DFT results

DFT-r2SCAN run on interstitial carbon near the interface between nitrided SiO₂ and 4H-SiC(112̄0), 0.9 Å into the amorphous SiO2 from interface 2, bonded to 1 N at charge +2, bonded to 1 H + 1 O + 2 Si at charge -2 (remark: one site in one model; the defect moves or rebonds away from this site; the same calculation in HSE06 missed its lab check) finished: effective correlation energy U for defect charge q = 0 = 2.31 eV
DFT-HSE06 run on interstitial O near the interface of amorphous Al2O3 on amorphous InGaZn4O7, 0.1 Å into the amorphous Al2O3 from interface 1, bonded to 2 O at charge +2, bonded to 2 Al + 3 Zn at charge -2 (remark: one site in one model; not converged with the cell's size; its depth differs with its charge; this method missed its lab check) finished: effective correlation energy U for defect charge q = +1 = -0.09 eV
HISS run on interstitial H near the interface of SiO2 on relaxed Si0.25Ge0.75(001), 8.6 Å into the Si0.25Ge0.75 from interface 1, bonded to 1 Ge + 1 Si at charge +1, bonded to 1 Si at charge -1 (remark: one site in one model; the same calculation in HSE06 missed its lab check) finished: effective correlation energy U for defect charge q = 0 = -0.46 eV
DFT-r2SCAN run on interstitial O near the interface of Al2O3 on cation-terminated In0.5Ga0.5As(001), 0.7 Å into the In0.5Ga0.5As from interface 2, the lower cation-terminated (001) face of In0.5Ga0.5As against Al2O3, bonded to 1 Al + 1 Ga + 1 In at charge 0, bonded to 1 Al + 1 Ga at charge -2 (remark: one site in one model; the defect moves or rebonds away from this site; not converged with the cell's size; the same calculation in HSE06 missed its lab check) finished: effective correlation energy U for defect charge q = -1 = -0.95 eV
DFT-HSE06 run on oxygen vacancy (V_O) in the vicinity of the Al₂SiO₅/GaN(0001) interface, 4.0 Å into the amorphous Al2SiO5 from interface 1, the Ga face, (0001), of GaN against Al2SiO5, at a site bonded to 2 Al + 1 Si (remark: one site in one model; a nearby site is lower; a lower state of another sort isn't counted; includes a wider rearrangement of the stack; a lower structure may be missing; this method missed its lab check) finished: effective correlation energy U for defect charge q = +1 = -1.28 eV
DFT-r2SCAN run on Zr_Si near the interface of amorphous SiO₂ capped with orthorhombic Hf₀.₅Zr₀.₅O₂(100), 1.1 Å into the amorphous SiO2 from interface 1, at a site bonded to 4 O (remark: one site in one model; involves a charge at which the stack's own anions bond to each other; the same calculation in HSE06 missed its lab check) finished: effective correlation energy U for defect charge q = +1 = -0.74 eV
TASK run on oxygen interstitial close to the amorphous HfO₂/amorphous Al₂O₃ interface, 1.7 Å into the amorphous Al2O3 from interface 1, bonded to 2 Al + 1 Hf at charge +2, bonded to 3 Al at charge -2 (remark: one site in one model; the defect moves or rebonds away from this site; its depth differs with its charge; the same calculation in HSE06 missed its lab check) finished: effective correlation energy U for defect charge q = +1 = 0.02 eV, effective correlation energy U for defect charge q = 0 = 1.02 eV
HISS run on O vacancy near the interface between amorphous Al₂O₃ and monolayer MoS₂, Al₂O₃ on top, 1.5 Å into the amorphous Al2O3 from interface 1, at a site bonded to 3 Al (remark: one site in one model; includes a wider rearrangement of the stack; not converged with the cell's size; a charge may be bound only by the small cell; a lower structure may be missing; the same calculation in HSE06 missed its lab check) finished: effective correlation energy U for defect charge q = +1 = -1.28 eV
HISS run on missing O atom near the interface of amorphous La₂O₃ with amorphous SiO₂, 2.2 Å into the amorphous La2O3 from interface 2, at a site bonded to 4 La (remark: one site in one model; a nearby site is lower; a lower state of another sort isn't counted; not converged with the cell's size; a lower structure may be missing; the same calculation in HSE06 missed its lab check) finished: effective correlation energy U for defect charge q = +1 = 0.15 eV
DFT-HSE06 run on O interstitial defect near the interface between SiO₂ and the underlying Si₃N₄, 1.4 Å into the amorphous Si3N4 from interface 2, bonded to 2 Si at charge +2, bonded to 2 Si at charge -2 (remark: one site in one model; includes a wider rearrangement of the stack; the defect moves or rebonds away from this site; not converged with the cell's size; its depth differs with its charge; this method missed its lab check) finished: effective correlation energy U for defect charge q = +1 = 0.59 eV
TASK run on near-interfacial V_Si center in a SiO₂-on-Si(111) stack, 8.0 Å into the Si from interface 1, at a site bonded to 4 Si (remark: one site in one model; the same calculation in HSE06 missed its lab check) finished: effective correlation energy U for defect charge q = +1 = 0.22 eV
DFT-r2SCAN run on substitutional Ga on the As site near the interface of HfO₂ on GaAs(110), 5.2 Å into the GaAs from interface 1, the upper (110) face of GaAs against HfO2, at a site bonded to 4 Ga (remark: one site in one model; the same calculation in HSE06 missed its lab check) finished: effective correlation energy U for defect charge q = 0 = 0.26 eV, effective correlation energy U for defect charge q = -1 = 0.28 eV
TASK run on N replacing O near the interface of SiO₂ on the polar GaN surfaces, 1.3 Å into the amorphous SiO2 from interface 1, the Ga face, (0001), of GaN against SiO2, at a site bonded to 1 Ga + 1 Si (remark: one site in one model; the same calculation in HSE06 missed its lab check) finished: effective correlation energy U for defect charge q = 0 = 0.68 eV
HISS run on near-interface V_O in a HfO₂/SiO₂/Si(001) heterostructure, 1.7 Å into the amorphous SiO2 from interface 3, the second interface of SiO2 with HfO2, at a site bonded to 2 Si (remark: one site in one model; not converged with the cell's size; the same calculation in HSE06 missed its lab check) finished: effective correlation energy U for defect charge q = +1 = -1.81 eV
DFT-r2SCAN run on V_As near the In₀.₅Al₀.₅As/In₀.₅Ga₀.₅As(001) interface, with the In₀.₅Al₀.₅As pseudomorphic, 3.7 Å into the In0.5Ga0.5As from interface 1, at a site bonded to 2 Ga + 2 In (remark: one site in one model; not converged with the cell's size; the same calculation in HSE06 missed its lab check) finished: effective correlation energy U for defect charge q = 0 = -0.04 eV, effective correlation energy U for defect charge q = -1 = 0.40 eV
DFT-r2SCAN run on vacant Ga site near the interface of pseudomorphic Al₀.₅Ga₀.₅N on GaN(0001), 4.2 Å into the GaN from interface 2, the N face, (000-1), of GaN against Al0.5Ga0.5N, at a site bonded to 4 N (remark: one site in one model; a broken-symmetry spin state; the same calculation in HSE06 missed its lab check) finished: effective correlation energy U for defect charge q = 0 = 0.88 eV